Calculated properties

Within r2SCAN+D4, sofiite (Cl₂O₃SeZn₂) is found to have a magnetic moment of 0.00 Bohr magnetons per atom.
MgIn2Br4 [Fd-3m] was studied in r²SCAN, where its magnetic moment equals 0.00 Bohr magnetons per atom.
BeLaSi [P6̄m2] was studied in r²SCAN, where its magnetic moment equals 0.24 Bohr magnetons per atom.
Within r²SCAN, H₄Li₃Rh [Pmmm] is found to have a magnetic moment of 0.00 Bohr magnetons per atom.
Within r2SCAN+rVV10, CoPdTe₄ [C2/m] is found to have a magnetic moment of 0.00 Bohr magnetons per atom.
Within r²SCAN, ordered Mg₀.₄Zn₀.₆Pt [Pmmm] is found to have a magnetic moment of 0.00 Bohr magnetons per atom.
GeNOTh₂ [P3m1] was studied in r²SCAN (remark: the magnetic order is undecided), where its magnetic moment equals 0.05 Bohr magnetons per atom.
Within rev-vdW-DF2, BiITe [P3̄m1] is found to have a magnetic moment of 0.00 Bohr magnetons per atom.
Na2Sr2U3O12 [R-3m] was studied in r²SCAN, where its magnetic moment equals 0.00 Bohr magnetons per atom.
CsCoRuAs2 [I-4m2] was studied in r²SCAN, where its magnetic moment equals 0.00 Bohr magnetons per atom.
Within PBE0, CsHNb₂O₅ [Pna2₁] is found to have a magnetic moment of 0.00 Bohr magnetons per atom.
Within r2SCANh, HgP₂Se₆Sn [P2₁] is found to have a magnetic moment of 0.00 Bohr magnetons per atom.
Pd₃Si₂Y [Imma] was studied in r²SCAN, where its magnetic moment equals 0.00 Bohr magnetons per atom.
Within r²SCAN, AlGaO₄Sr [P1] is found to have a magnetic moment of 0.00 Bohr magnetons per atom.
RbCd2Sb2 [P-3m1] was studied in r2SCAN+rVV10, where its magnetic moment equals 0.00 Bohr magnetons per atom.
Within r²SCAN, NiSi₃Y [Cmmm] is found to have a magnetic moment of 0.00 Bohr magnetons per atom.
NaCl-type LaSe was studied in r2SCAN+rVV10, where its magnetic moment equals 0.00 Bohr magnetons per atom.
Within r²SCAN, CuK₃O₈W₂ [P1̄] is found to have a magnetic moment of 0.00 Bohr magnetons per atom.
GaMg₂Pt [F4̄3m] was studied in r²SCAN, where its magnetic moment equals 0.00 Bohr magnetons per atom.
KInI2 [R-3m] was studied in r²SCAN, where its magnetic moment equals 0.00 Bohr magnetons per atom.
H₃Sc₂ [Pm3̄m] was studied in r²SCAN, where its magnetic moment equals 0.07 Bohr magnetons per atom.
I₄Sn [P4̄3m] was studied in rev-vdW-DF2, where its magnetic moment equals 0.00 Bohr magnetons per atom.
Within r2SCAN+rVV10, rocksaline MgN₂W is found to have a magnetic moment of 0.00 Bohr magnetons per atom.
Within r²SCAN, BLaPbS₄ [P2₁] is found to have a magnetic moment of 0.00 Bohr magnetons per atom.